Computed values

compound	system	functional	remark	ionization energy of occupied level 2, counted from the highest, degenerate levels grouped [eV]	ionization energy of occupied level 3, counted from the highest, degenerate levels grouped [eV]	ionization energy of occupied level 4, counted from the highest, degenerate levels grouped [eV]	ionization energy of occupied level 5, counted from the highest, degenerate levels grouped [eV]	ionization energy of occupied level 6, counted from the highest, degenerate levels grouped [eV]	ionization energy of occupied level 7, counted from the highest, degenerate levels grouped [eV]
gaseous Te(NH2)(NEtMe)	name: amido(ethylmethylamido)tellurium	G0W0@ωB97X-D3(BJ)//ωB97X-D3(BJ)	not checked against measurements	8.7	10.3	11.1	12.7	13.2	13.6
gaseous SbO2F	name: fluorodioxoantimony	G0W0@ωB97X-D3(BJ)//ωB97X-D3(BJ)	not checked against measurements	12.7	13.4	13.8	15.9	16.3	19.2
gaseous Ga(CH2SiMe3)Cl2	name: dichloro(trimethylsilylmethyl)gallium	G0W0@ωB97X-D3(BJ)//ωB97X-D3(BJ)	not checked against measurements	11.3	11.3	11.6	11.8	12.1	12.7
gaseous GaMe3(NHMe2)	name: (dimethylamine)trimethylgallium	G0W0@ωB97X-D3(BJ)//ωB97X-D3(BJ)	not checked against measurements	10.5	12.9	13.2	14.2	14.9	16.1
gaseous Al(SiMe3)Cl2	name: dichloro(trimethylsilyl)aluminium	G0W0@ωB97X-D3(BJ)//ωB97X-D3(BJ)	not checked against measurements	11.3	11.6	11.9	12.3	13.2	14.0
gaseous Sn(NH2)4	name: tetraamidotin	G0W0@ωB97X-D3(BJ)//ωB97X-D3(BJ)	not checked against measurements	10.2	10.8	12.1	13.3	15.9	16.3
gaseous Al(nBu)Cl2	name: butyldichloroaluminium	G0W0@ωB97X-D3(BJ)//ωB97X-D3(BJ)	not checked against measurements	11.7	11.9	12.3	12.5	13.0	13.2